Computed values

With r2SCANh, we obtain for monoclinic BaPbO$_2$ in C2/c (remark: the crystal is unstable) an energy to give off solid PbO of 0.12 eV per formula unit of PbO.

Calculations on monoclinic Pb$_3$(PO$_4$)$_2$ in C2/c (species: PbO, start: crystal) with DFT (r2SCAN) yield an energy to give off solid PbO of 0.78 eV per formula unit of PbO and a mass that the first step gives off as PbO of 27.5 %.